monoclinic Na2AgIn3S6 (sodium silver indium sulfide) (#12), (010)-oriented surface, 5.7 Å film by DFT (PBEsol) -> ⟨dNN⟩ 2.555 Å, geometric slab thickness excluding atomic radii 4.045 Å, smallest interatomic separation 2.417 Å
hexagonal TaNbC2 (tantalum niobium carbide) (#187), (11-20)-oriented surface, 7.5 Å film by DFT (PBE) -> density of states within about 0.2 eV of the Fermi energy 0.404 states/eV per atom